First-principles data

tetragonal ordered Ba0.5Sr0.5AuSBr (space group P4mm) by DFT (PBEsol) → density of electronic states g(E) within roughly 0.2 eV on either side of the Fermi level 0.403 states/eV per atom